Computed values

the reaction CH3C(CH)N* + O* → CH2C(CH)N* + OH* on Mo(111) was studied in rev-vdW-DF2 (remark: not checked against measurements), where its reaction energy at infinite separation of the adsorbed species equals 0.75 eV.

Within rev-vdW-DF2//r2SCAN+rVV10, the reaction PhNMe2 → C8H10N* + H* (by C-H scission; PhNMe2 = N,N-dimethylaniline) on bare ruthenium(0001) (slab cell with a surface area of 1.01 nm²) (remark: not checked against measurements) is found to have a ΔE_rxn (separated reactants → adsorbed products) of -3.30 eV.

Within r2SCAN+rVV10, the reaction B-N + NH3 → B-NH2 + H-N of one molecule with one B-N bond in amorphous SiBCN with 8% H (modelled as Si28B24N54C8H10) (at one 1.48 Å bond picked for a low transition state, with the attacked B bonded to 2 N and 1 C, and the leaving N to 2 B and 1 Si at angles of 102° and 112° to the bond) (remark: this method missed its lab check on reaction energies; the glass is a bond-switching model; other bonds change too; this glass's gap and easiest reactions may be those of defects; the molecule falls apart with next to no barrier) is found to have an energy of reaction from the separated gas molecule and glass, negative when energetically favored of -1.25 eV.

Within RPBE//rev-vdW-DF2, surface decomposition of SiBrI₂* to SiBrI* + I* on the Si termination of TiSi₂(111) in the C54 phase (remark: not checked against measurements) is found to have a reaction energy at infinite separation of the adsorbed species of -0.22 eV.

Within optB88-vdW//rev-vdW-DF2, the reaction Si2Cl6* → 2 SiCl3* on Si-terminated Mo5Si3(110) (remark: not checked against measurements) is found to have a reaction energy at infinite separation of the adsorbed species of -1.69 eV.

Within HSE06-D3(BJ)//r2SCAN+rVV10 with a ωB97M-V cluster correction, the reaction Si-H* + SnCl4 → Si-Cl* + SnHCl3 on H/Si(100)-(2×1) at one H per dimer atom (slab cell with a surface area of 1.18 nm²) (remark: not checked against measurements) is found to have a ΔE_rxn (separated reactants → adsorbed products) of -0.68 eV, an overall reaction energy, separated reactants to separated products of -0.27 eV and a by-product desorption energy of 0.41 eV.

Within RPBE//rev-vdW-DF2, CHOH* → HCO* + H* on Co/Si-terminated CoSi(100) (remark: not checked against measurements) is found to have a reaction energy at infinite separation of the adsorbed species of -0.41 eV.

the reaction Si3H8* → SiH3SiH2* + SiH3* on Mo/Si-terminated tetragonal MoSi2(110) was studied in optB88-vdW//rev-vdW-DF2 (remark: not checked against measurements; an adsorbate has partly split), where its reaction energy at infinite separation of the adsorbed species equals -0.11 eV.

Within r2SCAN+rVV10, the reaction O-[C4H12NSi]* + WF6 → O-WF5* + [C4H12NSi]F at a full inhibitor layer of bis(dimethylamino)dimethylsilane (bound by SiMe2(NMe2)2 + H* → SiC4H12N* + C2H7N; 1.8 per nm²) on amorphous Al₂O₃ with 7.2×10¹⁴ OH/cm² (slab cell with a surface area of 1.11 nm²) (remark: not checked against measurements; one patch of a glass that a learned potential made; the slab has a lower form) is found to have a ΔE_rxn (separated reactants → adsorbed products) of -1.16 eV and an overall reaction energy, separated reactants to separated products of -0.58 eV.

Within r2SCAN+rVV10//rev-vdW-DF2, the dissociation of SiHOCH₃* into SiOCH₃* and H* on the Si-terminated HfSi(210) surface (lattice parameters b < c < a) (remark: not checked against measurements) is found to have a reaction energy at infinite separation of the adsorbed species of 0.36 eV.

Within optB88-vdW//rev-vdW-DF2, the reaction Al(N(CH3)2)Br2* → Al(N(CH3)2)Br* + Br* on Al-terminated Al3Ti(110) (remark: this method puts whole depositions too far uphill) is found to have a reaction energy at infinite separation of the adsorbed species of 0.15 eV.

The reaction N-H* + SiHCl3 → N-SiCl3* + H2 on amorphous Si₃N₄ surface with 4.3 NH₂ nm⁻² and 4.3 NH nm⁻² (slab cell with a surface area of 1.16 nm²) was studied in HSE06-D3(BJ)//r2SCAN+rVV10 (remark: not checked against measurements; its edge-sharing tetrahedra may be unusually reactive; one patch of a glass that a learned potential made; other bonds change too; the slab has a lower form), where its ΔE_rxn (separated reactants → adsorbed products) equals -1.26 eV, its overall reaction energy, separated reactants to separated products equals -1.15 eV and its by-product desorption energy equals 0.11 eV.

Within rev-vdW-DF2, SiCl₃N(C(CH₃)(NCH₃))(CH₃)_ad → Me-amd_ad + SiCl₃_ad at the (100) surface of Ni₂Si (δ phase, Ni-terminated, b < a < c) (Me-amd: N,N'-dimethylacetamidinate) (remark: not checked against measurements; a lower, chelated state may have been missed) is found to have a reaction energy at infinite separation of the adsorbed species of -1.07 eV.

Within rev-vdW-DF2//r2SCAN+rVV10, the reaction Ru(PhEt)(Et-chd) → Ru(PhEt)* + Et-chd (Ru(PhEt)(Et-chd) = (1-ethyl-1,4-cyclohexadiene)(ethylbenzene)ruthenium) at a full inhibitor layer of acetic acid (bound by AcOH + OH* → C2H3O2* + H2O; 3.4 per nm²) on amorphous SiO₂ with 4.1×10¹⁴ OH/cm² (slab cell with a surface area of 1.45 nm²) (remark: not checked against measurements; one patch of a glass that a learned potential made; the slab has a lower form) is found to have an overall reaction energy, separated reactants to separated products of 2.30 eV.

Within rev-vdW-DF2, the dissociation of adsorbed AlHCl into adsorbed AlCl and H on Ni(111) (remark: this method puts whole depositions too far uphill) is found to have a reaction energy at infinite separation of the adsorbed species of -0.88 eV.

Within r2SCAN+rVV10, the reaction Si-N + H2O → Si-OH + H-N of one molecule with one Si-N bond in Si₂N₂O (amorphous) (breaking one 1.88 Å bond, chosen for its low saddle-point energy, between an attacked Si with 4 N ligands and a leaving N linking 3 Si at 89° and 156° to the bond) (remark: this method missed its lab check on reaction energies; a learned potential made the glass) is found to have an energy of reaction from the separated gas molecule and glass, negative when energetically favored of -1.40 eV.